Task: estimate the r2SCAN+rVV10 result for Al- and W-codoped o-Hf0.5Zr0.5O2 (Pca2₁), Al at 6.25% and W at 3.12% of the cation sublattice (stress-free, one quasi-random Zr15Hf14Al2WO64 cell).
Answer: V/N_cation 33.17 Å^3 and mean anion polar displacement (fluorite reference) 0.253 Å

Task: estimate the r2SCAN+rVV10 result for HfO2:Mn (Pca2₁, 6.25% cation-site substitution, 3.12% of O sites vacant for charge balance) (stress-free, one quasi-random Hf30Mn2O62 cell, uniform polarization reversal with the polar and spacer layers swapping roles).
Answer: volume per cation site (TS) 33.24 Å^3 and calculated bandgap energy (at the transition state) 2.49 eV

Task: estimate the r2SCAN+rVV10 result for Ga- and Nb-codoped o-ZrO2 (Pca2₁), Ga at 3.12% and Nb at 3.12% of the cation sublattice (stress-free, one quasi-random Zr30GaNbO64 cell, lowest unconstrained path found for polarization reversal in 32 formula units).
Answer: volume per cation site (TS) 33.84 Å^3 and calculated bandgap energy (at the transition state) 3.80 eV

Task: estimate the r2SCAN+rVV10 result for HfO2:B (Pca2₁, 12.5% cation-site substitution, 3.12% of O sites vacant for charge balance) (stress-free, one quasi-random Hf28B4O62 cell, uniform polarization reversal through the tetragonal structure) (remark: the tetragonal structure is no minimum here, so the path may pass by others).
Answer: volume per cation site (TS) 33.05 Å^3 and calculated bandgap energy (at the transition state) 4.64 eV

Q: What does r2SCAN+rVV10 give for tetragonal (P42/nmc) HfO2 with Cd on 9.38% of the cation sites and compensating vacancies on 4.69% of the O sites (stress-free, one quasi-random Hf29Cd3O61 cell) (remark: the tetragonal cell is distorted, and is tetragonal only on average)?
A: The V/N_cation is 33.19 Å^3.

Task: estimate the r2SCAN+rVV10 result for polar orthorhombic ZrO2 (S.G. 29, Pca21), 6.25% O site vacancies, uncompensated (stress-free, Zr32O60 cell, uniform polarization reversal through the tetragonal structure).
Answer: volume per cation site (TS) 33.81 Å^3 and calculated bandgap energy (at the transition state) 1.30 eV

Q: What does r2SCAN+rVV10 give for HfO2:Al (Pca2₁, 6.25% cation-site substitution, 1.56% of O sites vacant for charge balance) ((111) film at +2% biaxial strain, one quasi-random Hf30Al2O63 cell, uniform polarization reversal with the polar and spacer layers swapping roles) (remark: another path to the same state is lower)?
A: The volume per cation site (TS) is 34.76 Å^3 and the calculated bandgap energy (at the transition state) is 4.20 eV.

Task: estimate the r2SCAN+rVV10 result for Ti-doped monoclinic ZrO2 (P21/c) with 6.25% of cation sites substituted (clamped to the polar phase's (111) plane at +1% biaxial strain, in its own lowest orientation, one quasi-random Zr30Ti2O64 cell).
Answer: V/N_cation 33.18 Å^3 and average biaxial film stress σf (compressive negative) -4.5 GPa